{"compound": "Ge7Si", "space_group": "#12", "system": "(110) face, 13.0 Å film, hydrogen-capped", "method": "GGA-PBEsol", "electron affinity (EA) [eV]": 3.92}
{"compound": "Sb2Te3", "space_group": "R-3m", "system": "sheet, 3 layers", "method": "PBE+D3(BJ)", "electron affinity (EA) [eV]": 4.27}
{"compound": "AlAs4GaIn2", "space_group": "#8", "system": "(010) face, 6.3 Å film", "method": "GGA-PBE", "electron affinity (EA) [eV]": 4.58}
{"compound": "B3 AlSb", "system": "(110) face, 19.8 Å film", "method": "GGA-PBEsol", "electron affinity (EA) [eV]": 4.22, "measured": "electron affinity 3.65 eV (single crystal, (110) face, photoelectric threshold minus gap)"}